Computed values

## elementary step *CO → *C + *O on Rh(111) in the presence of 6.0 preadsorbed CO per nm², cell cross-section 1.01 nm^2
r2SCAN+rVV10//rev-vdW-DF2 results
remark: the same calculation in rev-vdW-DF2 missed its lab check on clean surfaces' barriers; the slab's lower magnetic state isn't used
reaction barrier measured from the adsorbed reactant: 3.01 eV
reverse activation barrier from the separately adsorbed products: 1.74 eV
transition-state level on the energy profile, with the gas-phase reactant as zero: 0.90 eV
change in transition-state energy from the clean surface, with both energies relative to the gas: 0.37 eV

## amorphous SiO₂ with 4.1×10¹⁴ OH/cm², reaction [C4H10O2Si]H* + Ru(EtCp)2 → [C4H10O2Si]Ru(EtCp)* + EtCpH (Ru(EtCp)2 = bis(ethylcyclopentadienyl)ruthenium) at a full inhibitor layer of butyltrihydroxysilane (bound by Si(nBu)(OH)3 + H* → SiC4H11O2* + H2O; 2.8 per nm²), less one molecule per cell,, simulation cell cross-section 1.45 nm²
HSE06-D3(BJ)//r2SCAN+rVV10 results
remark: not checked against measurements; an unconfirmed saddle; one patch of a glass that a learned potential made; the slab has a lower form
E_TS relative to the separated reactants: 1.23 eV
surface reaction barrier starting from the adsorbed state: 2.34 eV

## 1,2,4-triazole adsorbed on Mo(110), with half a layer of O in threefold hollows (2×1), coverage 0.89 per nm², intact
rev-vdW-DF2 results
remark: not checked against measurements
adsorption energy, negative when adsorption is favourable: -1.23 eV

## an O vacancy with added H and F near the interface of amorphous SiO2 on amorphous InGaZnO4 (model 2), 3.2 Å into the amorphous InGaZnO4 from interface 1
r2SCAN results
remark: one site in one model; a nearby site is lower; a lower state of another sort isn't counted; a lower structure may be missing; not checked against measurements
binding energy (positive if bound) relative to a free H atom and a free F atom (charge +2 before and after): 8.51 eV
binding energy (positive if bound) relative to a free H atom and a free F atom (Fermi level at the VBM of amorphous InGaZnO4): 8.51 eV
binding energy (positive if bound) relative to a free H atom and a free F atom (Fermi level at mid-gap of amorphous InGaZnO4): 8.51 eV

## O-vacancy defect near the interface between SiO₂ and GaN(1-100), 5.4 Å from interface 2 on the amorphous SiO₂ side, site bound to 2 Si, Fermi energy at the GaN valence band edge, chemical potential from molecular O₂
HISS results
remark: one site in one model; not checked against measurements
E^f (q = +2): 3.85 eV
E^f (q = +1): 5.18 eV
E^f (q = 0): 5.87 eV

## isolated neutral Cs–Tl atom pair, lowest-energy state found, zero impact parameter, as a function of c.m. collision energy
scalar-relativistic PBE0 results
remark: not checked against measurements; lacks spin-orbit coupling, which matters here
minimum internuclear distance at a collision energy of 1 eV: 2.573 Å
minimum internuclear distance at a collision energy of 3 eV: 2.324 Å
minimum internuclear distance at a collision energy of 10 eV: 1.986 Å
minimum internuclear distance at a collision energy of 30 eV: 1.661 Å
minimum internuclear distance at a collision energy of 100 eV: 1.325 Å

## 3C-SiC in F-43m, W on C's site, charge +2, W relaxed off the site, no free-carrier scattering
HSE06 (partly with r2SCAN force constants) + T-matrix and Boltzmann transport results
remark: the same calculation in r2SCAN missed its lab check on dopants that give free carriers; the defect's scattering is probably a little low; may not be converged in the phonon mesh; rough, as it's largely extrapolated to long waves; from a small supercell, whose images affect the defect strongly
phonon heat conductivity for 1 × 10²¹ defects per cubic centimeter at 300 K: 36.5 W/(m K)

## otherwise clean Si(001)-2×1, with its top three layers of Ge, reaction H* + H* → H2(g) (recombinative desorption) at the two atoms of one dimer (Ge-H and Ge-H), periodic surface cell, 2.36 nm²
r2SCAN+rVV10 results
remark: other bonds change too; the surface rearranged as it relaxed
zero-point energy correction to the activation energy: -0.11 eV
zero-point vibrational contribution to the energy of reaction to the separated products: -0.14 eV

## near-interface regular Zn–O bond, a-Al₂O₃ on a-InGa₃Zn₂O₈, 0.5 Å into the amorphous InGa3Zn2O8 from interface 2, total charge 0, reaction: among the atoms of Zn-O + H2O, a step that breaks O-Al, Al-O and O-H and forms In-O, O-Al and O-H
RPBE + transition-state theory with a kT/h prefactor results
remark: one path at one site in one model; a more direct path may be much lower; not checked against measurements
log10 of the ZPE-corrected forward rate constant in s⁻¹ at 125 °C: 6.7
log10 of the ZPE-corrected forward rate constant in s⁻¹ at 400 °C: 9.4
log10 k_r (s⁻¹, ZPE-corrected, T = 125 °C): 9.0
log10 k_r (s⁻¹, ZPE-corrected, T = 400 °C): 10.9

## tetragonal ditungsten nitride in I4₁/amd, no. 141, random distribution of tungsten vacancies, defect-to-lattice-site ratio 3.1:100, corresponding to 5% of the tungsten positions
PBEsol results
root mean square deviation (RMSD) of atomic positions from the lattice sites: 0.08 Å
largest principal strain against the perfect crystal at equal volume (in any cell, uncertain by up to 2 points): 1.1 %

## amorphous HfO2 with 6.7 OH per nm², reaction Hf(NEtMe)4 → HfC12H32N4(H)* (in which the surface's O-H bond parts, with what it took from the surface in brackets; Hf(NEtMe)4 = tetrakis(ethylmethylamido)hafnium) at a full inhibitor layer of aniline (bound by aniline + OH* → C6H6N* + H2O; 4.2 per nm²), 1.19 nm² cell, gas at 10 Pa
transition-state theory on HSE06-D3(BJ)//r2SCAN+rVV10 results
remark: not checked against measurements; a surface atom is drawn up, over an unknown barrier; an unconfirmed saddle; crowded by its periodic images; one patch of a glass that a learned potential made; with estimated vibrations
base-10 logarithm of the unimolecular rate constant from the adsorbed state in s⁻¹ at 250 °C: -11.3

## InGaZnO₄ quenched into the amorphous state at 3 K ps⁻¹, Ga atom (bonded to 4 O at 1.83 to 1.92 Å), pristine, quenched model 1
HSE06 on r2SCAN geometries results
remark: such values missed their lab check; a learned potential made the glass
NQCC C_Q for Ga-71: 16.5 MHz

## gas-phase dissociative ionization e⁻ + Ru(C4H6)(CO)2 → Ru(CO)2⁺ + 1,3-C4H6 + 2 e⁻, ligand: butadiene
B2GP-PLYP-D3(BJ)//ωB97X-D3(BJ) results
remark: not checked against measurements
0 K thermochemical limit for the reaction: 10.61 eV

## rock-salt titanium(IV) carbide in Fm-3m, no. 225, J ∥ [1-10] on (110), single crystal, Fuchs-Sondheimer-type diffuse surfaces with p = 0
r2SCAN + a Boltzmann size-effect model results
remark: not checked against measurements; its bulk resistivity comes from a calculation that missed its lab check
295 K resistivity of a square nanowire, 5 nm × 5 nm cross-section: 59.1 μΩ-cm
295 K resistivity of a square nanowire, 10 nm × 10 nm cross-section: 35.6 μΩ-cm
295 K resistivity of a square nanowire, 20 nm × 20 nm cross-section: 23.4 μΩ-cm

## Cl-adsorbed AlN(10-10) (θ = 2.2 Cl/nm², initially adsorbate-free surface), reaction 1/2 Cl2(g) → Cl(surface), 0.93 nm^2 surface supercell
RPBE//r2SCAN+rVV10 results
remark: not checked against measurements
avg. reaction energy, zero to current coverage: -1.40 eV

## diamond cubic Si in Fd-3m, S on Si's site, in its lowest form at each charge
HSE06 results
defect level E(+2/+1) − E_v, hydrostatic strain with ΔV/V₀ = -1.5%: 0.515 eV
defect level E(+2/+1) − E_v, hydrostatic strain with ΔV/V₀ = +1.5%: 0.521 eV
defect level E(+2/+1) − E_v, (001) biaxial strain of -2%: 0.396 eV
defect level E(+2/+1) − E_v, (001) biaxial strain of +2%: 0.335 eV
ε(+2/+1) − E_VBM under [110] uniaxial stress at -1% strain: 0.436 eV
ε(+2/+1) − E_VBM under [110] uniaxial stress at +1% strain: 0.470 eV

## gas-phase dissociative ionization e⁻ + MeOH → OCH3 + H⁺ + 2 e⁻, parent molecule: methanol
r2SCAN-D4//ωB97X-D3(BJ) results
0 K thermochemical limit for the reaction: 17.76 eV

## borophosphosilicate glass with a 3:2:14 molar ratio of boron to phosphorus to silicon (model composition Si₂₈B₆P₄O₇₅), reaction B-O + HCl → B-Cl + H-O of one molecule with one B-O bond, at the bond with the lowest TS energy found
rev-vdW-DF2 on r2SCAN+rVV10 geometries results
remark: barely checked against measurements; the glass is a bond-switching model; probably about 0.2 eV too low, to judge by coupled cluster on molecules; the attacked bond doesn't fully break
activation energy E_a from the lowest-energy pre-reaction state at the bond: 0.93 eV

## gaseous W(CO)2⁻, doublet, anion of: dicarbonyltungsten
r2SCAN-D4//ωB97X-D3(BJ) results
electronic spin-state splitting E_quartet − E_doublet: 0.26 eV

## Ru(EtCp)2 adsorbed on bare anatase TiO2(101), associative (non-dissociative) adsorption at 0.52 nm⁻²
RPBE-D3//r2SCAN+rVV10 results
remark: not checked against measurements
adsorption energy, negative when adsorption is favourable: -0.93 eV

## gas-phase electron-impact dissociative ionization e + MoBr(CO)₂ → MoBr(CO)⁺ + CO + 2e
B2GP-PLYP-D3(BJ)//ωB97X-D3(BJ) results
remark: not checked against measurements; a ground state's spin is unsure
0 K thermochemical limit for the reaction: 9.36 eV

## gas-phase silylation TS for WOF₄ + SiH₄ → WO(SiH₃)F₃ + HF, on the S = 0 spin surface
ωB97X-V results
W-F distance (breaking bond): 2.15 Å
bond order (Mayer) of the W–F bond undergoing cleavage: 0.43
H-Si distance (breaking bond): 1.83 Å
bond order (Mayer) of the H–Si bond undergoing cleavage: 0.39
length of the developing tungsten–silicon bond: 2.84 Å
forming-bond W-Si Mayer BO: 0.54

## Gd-doped wurtzite Al₀.₇₅Sc₀.₂₅N with Gd on 16.7% of cation sites, fully relaxed, one Al₂₈Sc₁₂Gd₈N₄₈ SQS, uniform switching through the layered hexagonal (P6_3/mmc) structure
PBEsol results
P_sp (half the switching charge along c): 100.7 μC/cm²

## a-Al₂O₃ with OH coverage of 7.2 nm⁻², surface O atom (bonded to H and Al, and to In of the adsorbate; 0.1 Å below the adsorbate-free surface's top heavy atom) beside reacted InMe3 (split into C2H6In (on O) and CH3 (on Al)), surface coverage 0.90 nm⁻²
r2SCAN on r2SCAN+rVV10 geometries results
remark: one small patch, and a learned potential made the glass; the surface is metastable, as it has a lower form; other products may be lower
ground-state QTAIM charge of O: -1.43 e
Bader charge on core-ionised O, counting the hole's positive charge: -0.84 e